Simulation summary

r2SCAN gives RbBO2 (R-3m) a formation energy of -2.26 eV/atom. In the lab, RbBO2 (R-3c) shows a formation enthalpy of -974.9 kJ/mol (298 K).